BF3 adsorbed on hydroxylated monoclinic HfO2(-111), with 2.3 terminal OH, 2.3 bridging OH and 2.3 H2O per nm², coverage 0.76 per nm², intact
functional: r²SCAN+rVV10
remark: a bond of the surface opens
shortest bond from adsorbate F to surface Hf: 2.20 Å
shortest bond from adsorbate B to surface O: 1.40 Å
shortest hydrogen bond (O-H···F, from the surface's H to the acceptor): 1.57 Å
largest change in B-F bond length on adsorption: 0.204 Å